Calculated properties

r2SCAN gives GaInPd₂ (P6₃/mmc) a states at the Fermi level of 0.25 per eV per atom.

r2SCAN predicts that ZnMn₂Cr (P4/mmm) has a states at the Fermi level of 0.51 per eV per atom.